Calculated properties

Crystal & Space group & Method & Result \\
\hline
monoclinic Li4Sr3Ge2N6 & C2/m & r²SCAN & electronic permittivity 5.00; lowest optical vibration at Γ 49 cm⁻¹; highest vibration at Γ, with the longitudinal shift 787 cm⁻¹ \\
cubic K3SbS4 & I-43m & r²SCAN & electronic permittivity 3.68; lowest optical vibration at Γ 62 cm⁻¹; highest vibration at Γ, with the longitudinal shift 379 cm⁻¹; mean frequency of the polar vibrations 79 cm⁻¹ \\